Computed values

With r2SCAN, we obtain for AgAl (space group R$\bar{3}$m) a lattice constant a of 2.930 angstrom and a c-axis length of 53.26 angstrom.
Calculations on the (001) KNO$_2$ surface (space group P2$_1$/c) (6.7 Å film) with r2SCAN yield an ionization potential (IP) of 5.47 eV.
Calculations on the (10$\bar{1}$0) Hf$_2$Mo$_3$N$_6$Zr surface (space group P$\bar{6}$2m) (4.4 Å film) with PBEsol yield a specific surface energy of 2.59 J/m^2.
With r2SCAN, we obtain for Pd substituting for Ni in Ca3NiGa3 (space group P-1) (1 in 4) an average DOS within approximately ±0.4 eV of the Fermi level of 0.603 states/eV per atom.
With r2SCAN+D3(BJ), we obtain for a neutral oxygen interstitial in N$_2$TaZr$_3$ (space group Cmcm) (24-atom cell) an average DOS within approximately ±0.4 eV of the Fermi level of 0.412 states/eV per atom.
Calculations on a neutral Sn vacancy (site 1 of 2) in Fe3Sn4 (space group C2/m) (28-atom cell, Fe-rich) with r2SCAN (remark: doubtful: it includes the strain energy of another functional's geometry) yield an energy of formation of 1.85 eV.
Calculations on a neutral missing selenium atom (site 2 of 8) in Se$_8$SnTaTi$_2$ (space group P3m1) (36-atom cell) with rVV10 yield an average DOS within approximately ±0.4 eV of the Fermi level of 0.449 states/eV per atom.
With r2SCAN, we obtain for the (10$\bar{1}$0) AgAl$_3$Cu surface (space group P$\bar{3}$m1) (11.0 Å film) a specific surface energy of 1.27 J/m^2.
With PBEsol, we obtain for sodium incorporated on the calcium sublattice in AuCa$_2$Pd (space group P4/mmm) (1 in 16) an average DOS within approximately ±0.4 eV of the Fermi level of 0.420 states/eV per atom.
Calculations on Al$_2$Bi$_3$Ga$_4$PSb$_2$ (space group P1) with r2SCAN yield a ρ$_{calc}$ of 5.934 g/cm³, an average nearest-neighbor distance ⟨d$_{NN}$⟩ of 2.567 angstrom, a lattice constant a of 7.485 angstrom, a length of lattice vector b of 7.486 angstrom, a c-axis length of 8.319 angstrom and a mean Sb–neighbor distance (4 nearest neighbors) of 2.660 angstrom.
With r2SCAN+rVV10, we obtain for Br substituting for O in rutile VO2 (space group P42/mnm) (1 in 16) a DOS spin polarization near E$_F$ of 98.00 %, a total spin magnetic moment of the cell of 9 Bohr magnetons and a maximum local spin moment of 1.110 Bohr magnetons.
With PBEsol, we obtain for a neutral zirconium-on-barium antisite (14-fold site) in Ba$_2$N$_4$TiZr (space group P4mm) (32-atom cell) (remark: doubtful: the moment doesn't fit the electron count, so bands are partly filled on this k-mesh) a total spin magnetic moment of the cell of 0.547 Bohr magnetons and a maximum local spin moment of 0.061 Bohr magnetons.